Calculated properties

PbSnS2 (Amm2), neutral S-on-Pb antisite, 24-atom cell
functional: DFT (LDA)
remark: doubtful: the moment doesn't fit the electron count, so bands are partly filled on this k-mesh
total magnetic moment per cell: 1.038 μB
maximum local spin moment: 0.274 μB

c-boron arsenide, neutral B vacancy, 54 atoms per supercell
functional: DFT-PBE
calculated widest band gap in the vicinity of the Fermi level: 0.690 eV
calculated E<sub>LUMO</sub> − E<sub>HOMO</sub>: 0.000 eV
experiment: undoped BAs (zincblende, F-43m): band gap 1.82 eV

BiSb<sub>3</sub>Te<sub>6</sub> (Pm), two-dimensional crystal, 1L nanosheet
functional: PBE+D3(BJ)
EA: 4.20 eV

Hg<sub>2</sub>K (Imma), (110) surface, t<sub>film</sub> = 9.0 Å
functional: DFT-PBE
work function Φ: 2.78 eV